Simulation summary

crystal  symmetry  functional  hole mass (in the ab plane) [m_e]  hole mass (along c) [m_e]
GdInTeO6  P312, no. 149  r²SCAN  7.6  5.8